GGA-PBEsol run on CaGaH5 (P2_1), under biaxial strain of +1% in the (001) plane finished: average volume per atom = 10.2 A^3/atom
r²SCAN run on Ge3MnNi4 (Im-3m) (remark: not the ground state) finished: average volume per atom = 12.2 A^3/atom
r²SCAN run on GePd4Si (P4/mmm) finished: average volume per atom = 15.9 A^3/atom
HSE run on BaCdRh2 (R-3m) finished: average volume per atom = 25.4 A^3/atom
GGA-PBEsol run on Cd2CsNa2O4Rb (Cm) finished: average volume per atom = 18.8 A^3/atom
PET-OMat-S (machine-learned potential) run on Ag2BeS4Ti (I-42m), -3% axial strain in the [100] direction finished: average volume per atom = 20.3 A^3/atom
HSE12s+SOC run on AgAs4Zr2 (P-4m2) finished: average volume per atom = 19.8 A^3/atom
GGA-PBEsol run on MgCd3Se4 (Pmm2) finished: average volume per atom = 27.6 A^3/atom